DFT results

compound; space group; case; theory; remark; result
polar orthorhombic (Pca21) Hf0.5Zr0.5O2 with Lu on 12.5% of the cation sites and compensating vacancies on 3.12% of the O sites; -; stress-free, one quasi-random Hf14Zr14Lu4O62 cell; r2SCAN+rVV10; not checked against measurements; mean optical permittivity 4.74
amorphous In-Ga-Zn oxide (In:Ga:Zn = 3:1:1); -; In atom (bonded to 6 O at 2.11 to 2.32 Å), defect-free, quenched sample 3; LAK on r2SCAN geometries; "such values missed their lab check, which had only other elements; a learned potential made the glass"; quadrupole coupling C_Q of ¹¹⁵In 84 MHz
bond scission of adsorbed CH3CNHCH2 that gives CH3CNHCH* and H* on rhodium (111); -; -; optB88-vdW//rev-vdW-DF2; not checked against measurements; reaction energy (each species adsorbed separately) -0.19 eV
bare Co(0001); -; ordered monolayer of the phosphonic acid C6H7O3P (R-PO(OH)2 → RPO3* + H2, R = phenyl), 3.17 molecules per nm², 1 per cell; optB88-vdW on rev-vdW-DF2 geometries; "not checked against measurements; noisy by about 0.05 eV"; work function of the uncoated surface 5.24 eV
clean Cu(111) surface; -; "reaction C2H5* + H2 → C2H6 + H* at a full inhibitor layer of iodoethane (bound by EtI → C2H5* + I*; 2.7 per nm²), 1.48 nm² slab cell, gas phase at 10 Pa"; transition-state theory on rev-vdW-DF2//r2SCAN+rVV10; r2SCAN+rVV10 missed its lab check on layers' densities and losses; "log10 of the net rate per site in s⁻¹, ignoring competing reactions (150 °C) -4.6; log10 of the net rate per site in s⁻¹, ignoring competing reactions (250 °C) -3.1; log10 of the net rate per site in s⁻¹, ignoring competing reactions (350 °C) -2.1; log10 of the net rate per site in s⁻¹, ignoring competing reactions (450 °C) -1.3"
amorphous Si2N2O; -; reaction Si-N + H2O → Si-OH + H-N of one molecule with one Si-N bond, at one 1.75 Å bond picked as typical, with the attacked Si bonded to 4 N, and the leaving N to 3 Si at angles of 109° and 121° to the bond, in the product; r2SCAN+rVV10; "a learned potential made the glass; the attacked bond doesn't fully break"; "Bader charge of the attacked Si 3.12 e; Bader charge of the leaving N -1.96 e; Bader charge of the molecule's O -1.43 e; Bader charge of the transferred H 0.45 e"
gas-phase ligand-exchange reaction AlH(CH3)2 + Al(C2H5)3 → Al(C2H5)(CH3)2 + AlH(C2H5)2; -; -; ωB97X-D3(BJ); -; "Al-H distance (reacting bond in the first reactant) 1.59 Å; Al-H Mayer bond order (reacting bond in the first reactant) 0.94; Hirshfeld charge on the Al in the first reactant 0.55 e; Al-C distance (reacting bond in the second reactant) 1.96 Å; Al-C Mayer bond order (reacting bond in the second reactant) 1.03; Hirshfeld charge on the Al in the second reactant 0.57 e"
gaseous MoCp2H⁺; -; triplet, cation of: bis(cyclopentadienyl)hydridomolybdenum; PBE0-D3(BJ)//ωB97X-D3(BJ); the singlet is spin-contaminated, so the true gap is probably about twice this; electronic energy of the singlet relative to the triplet 0.31 eV
β-Ga2O3; C2/m; N on O's site next to N on O's site, charge +1, spin 1/2, on the O site with 3 Ga at a mean 1.87 Å and the O site with 3 Ga at a mean 1.87 Å, about C2h symmetry, nucleus: Ga with 5 O at 1.90 to 2.08 Å and 1 N at 2.30 Å, 2.3 Å from the atom with the most spin, mean of 2 alike; DD-PBE0 on HSE06 geometries; this charge is never the stable one; "quadrupole coupling eQVzz/h of ⁶⁹Ga 19.5 MHz; net spin on the atom (in its Voronoi cell) 0.028 electrons"
In–O bond cleavage in InF2(H2O)-OIn(OH)2(H2O) (a cluster model of In2O3) by HF2⁻ in aqueous solution; -; 3 additional explicit waters, etchant concentration 1 mol/L, via initial coordination of the entering group to the metal; LC-ωPBE-D3(BJ)/SMD//B3LYP-D4; "this method missed its lab check; the change with temperature is unreliable; the metal has fewer neighbors than in many solids, so may react far more easily than its film; the metal may hold too few waters; ωB97M-V's barriers on metals are below measured ones; forms with a further bridge, which can be much lower, were left out"; log10 of the Eyring rate per bond in s⁻¹ (80 °C, 1 mol/L of etchant) 5.1
the aqueous equilibrium [NbO(OH)4(H2O)]⁻ + C6H8O7 ⇌ [Nb(C6H5O7)(OH)3]⁻ + 3 H2O; -; ligand, in any protonation state: citrate; ωB97M-V/C-PCM//B3LYP-D4 with no outer waters; not checked against measurements, and ωB97M-V/SMD's mean absolute error on binding constants is 8.1 log units; log10 of the equilibrium constant at 25 °C 19.0
orthorhombic titanium copper silicide (TiCuSi); Pnma; relaxed using the r2SCAN functional, b the shortest axis and c the longest; HSE06 hybrid DFT; -; "product ρλ of resistivity and mean free path (constant mean free path, along a) 14.4 ×10⁻¹⁶ Ω m²; product ρλ of resistivity and mean free path (constant mean free path, along b) 22.4 ×10⁻¹⁶ Ω m²; product ρλ of resistivity and mean free path (constant mean free path, along c) 24.0 ×10⁻¹⁶ Ω m²; product ρλ of resistivity and mean free path (constant mean free path, from the conductivity's mean over directions) 19.3 ×10⁻¹⁶ Ω m²"
free-standing rock-salt (Fm-3m) AlN(110) slab with 9 cation layers; -; pristine surface; r2SCAN+rVV10; not checked against measurements; "spacing between cation layers 1 and 2 (counted from the surface, mean of both faces) 1.203 Å; spacing between cation layers 2 and 3 (counted from the surface, mean of both faces) 1.550 Å; spacing between cation layers 3 and 4 (counted from the surface, mean of both faces) 1.379 Å; spacing between cation layers 4 and 5 (counted from the surface, mean of both faces) 1.438 Å"
a-SiO2 with a surface OH coverage of 4.1 per nm²; -; "reaction Mo(CO)6 → Mo(CO)5* + CO at a full inhibitor layer of butyl(dimethylamino)dimethylsilane (bound by SiMe2(nBu)(NMe2) + H* → SiC6H15* + C2H7N; 2.1 per nm²), less one molecule per cell,, 1.45 nm² slab cell, gas phase at 10 Pa"; transition-state theory on r2SCAN+rVV10; "not checked against measurements; one patch of a glass that a learned potential made; the slab has a lower form; with estimated vibrations"; "log10 of the rate constant of desorption of the gaseous product in s⁻¹ (250 °C) 12.4; log10 of the reaction probability per collision (250 °C) -12.5"
diamond-cubic germanium; -; Zn substitutional (Zn_Ge), defect charge -2, carrier-phonon scattering not included; PBEsol (partly with r2SCAN force constants) + T-matrix and Boltzmann transport; "the same calculation in r2SCAN missed its lab check on dopants that give free carriers; the host's gap nearly or wholly closes in this functional; sensitive to a small gap between the defect's levels"; "lattice thermal conductivity at 300 K (1e17 defects/cm³) 49.9 W/(m K); lattice thermal conductivity at 300 K (1e18 defects/cm³) 49.7 W/(m K); lattice thermal conductivity at 300 K (1e19 defects/cm³) 47.7 W/(m K); lattice thermal conductivity at 300 K (1e20 defects/cm³) 38.0 W/(m K); lattice thermal conductivity at 300 K (1e21 defects/cm³) 20.7 W/(m K)"
gas-phase reaction Ti(NMe2)3(NEt2) → Ti(NMe2)2(NEt2) + NMe2; -; -; PBE0-D3(BJ); -; "Ti-N distance to the leaving ligand in the reactant 1.907 Å; total Wiberg-Mayer bond order to the leaving ligand 0.94; relaxed force constant of the bond that breaks 294 N/m; Bader charge on the leaving ligand in the reactant -0.54 e; electronic dissociation energy to unrelaxed fragments 358 kJ/mol"